First-principles data

According to PBEsol, rhombohedral Sc2BiS in R-3m has a formation energy from the elements of -1.32 eV per atom.

According to r2SCAN+D3(BJ), AgAuS in Ima2 (P1 order with 50% unlike pairs) (remark: doubtful: the cells may differ in a second way, such as a distortion that only some of them made, so their differences needn't come from the stated change) has an energy relative to the P21/m ordering of 21.44 meV per atom.

At the optB88-vdW level, tetragonal Pt3AgGa2 in P4/mmm (remark: doubtful: it includes the strain energy of another functional's geometry) shows a formation energy from the elements of -0.34 eV per atom.

At the SCAN+rVV10 level, hexagonal MgPtGa in P-62m shows a density of electronic states g(E) within roughly 0.2 eV on either side of the Fermi level of 0.352 states/eV per atom and a ΔE relative to I4mm of -128.2 meV per atom.

At the PET-OMat-S (machine-learned potential) level, orthorhombic HfNiSi3 in Cmmm shows a cell volume per atom of 14.9 Å3/atom.

At the vdW-DF2 level, triclinic Fe4Co6NiPd5 in P-1 shows a theoretical energy band gap of 0.00 eV.

According to r2SCAN, monoclinic Ag2Au6GaSb in C2 has a formation energy from the elements of -0.01 eV per atom.

According to HSE06+D3(BJ), triclinic Sc2Si4O11 in P-1 (uniaxial [100] strain of -1.6%) has a theoretical energy band gap of 5.96 eV.